Calculated properties

an extra Ni atom in amorphous sp²-bonded BN (charge 0, mean over cells' lowest sites) was studied in DD-PBE0 on r²SCAN geometries (remark: not checked against measurements; the glass is a bond-switching model; the glass settled further in some cells), where its insertion energy relative to an isolated Ni atom equals -2.48 eV.

Within HSE06, Mg on Si's site next to S on O's site in alpha-quartz SiO2 in P3221 (charge +1, spin 1/2, about C1 symmetry, nucleus: S with 1 O at 1.59 Å and 1 Si at 2.32 Å, part of the defect and with the most spin) (remark: this charge is never the stable one; the isotropic part lacks core polarization) is found to have a ³³S hfcc a$_{iso}$ of 53.4 MHz and a b(³³S) [A∥ = a + 2b] of 77.0 MHz.